DFT results

Calculations on an In atom (bonded to 6 O at 2.02 to 2.39 Å) in amorphous InGaZnO_x (In/Ga/Zn molar ratio 4/2/3) (undefected host, quenched structure no. 4) with r2SCAN with semicore states (remark: such values missed their lab check, which had only other elements; a learned potential made the glass) yield a quadrupole coupling C_Q of ¹¹⁵In of 205 MHz. Calculations on the gas-phase dissociative ionization e⁻ + ScCl3(CO) → ScCl2(CO)⁺ + Cl + 2 e⁻ with B2GP-PLYP-D3(BJ)//ωB97X-D3(BJ) (remark: not checked against measurements) yield a thermochemical threshold energy at 0 K of 11.94 eV.